{"formula": "low-density amorphous structure of InGaZnO4 at 5.53 grams per cubic centimetre", "case": "Ga atom (bonded to 4 O; 3.40 Å from the defect) at an O vacancy holding one H (charge -1; as H on metal; the missing O was bonded to 1 In, 1 Ga and 2 Zn; nearest metals Ga at 1.9 Å, Zn at 2.0 Å, In at 2.2 Å, Zn at 2.7 Å and Ga at 3.5 Å)", "xc": "LAK on r2SCAN geometries", "remark": "such values missed their lab check; a learned potential made the glass; it may ionize in a larger cell; metals trap two of the electrons, and in HSE06 such forms are almost never as stable as charge +1", "NQCC C_Q for Ga-71 [MHz]": 11.6}